crystal, space group, case, theory, remark, result, measured
SnGe3, I-42d, "(110) surface, 8.3 Å film, hydrogen-capped", r²SCAN, -, electron affinity 3.49 eV, -
tetragonal Nb2 Pt1, "P4/nmm, no. 129", -, HISS, -, calculated band gap 0.00 eV, "Nb2 Pt1 (P42/mnm): band gap 0 eV (a metal, no gap)"
Ba2CuGa3Al4, P-4m2, "neutral Ba vacancy, 30-atom cell, from the pure elements", HSE06, doubtful: it includes the strain energy of another functional's geometry, formation energy 3.40 eV, -
Zn2SiO4-V, Imma, -, BEEF-vdW, doubtful: it includes the strain energy of another functional's geometry, formation energy -1.96 eV per atom, "Zn2SiO4 (willemite, R-3): formation enthalpy -1636.5 kJ/mol, or -2.4231 eV/atom (298 K)"